First-principles data

single Pt atom on free-standing monolayer 1H-MoS2 doped with O at both S sites of one column, where the adatom comes to rest / r2SCAN+rVV10 (remark: this method missed its lab check) / distance from the sheet's mid-plane: 2.77 Å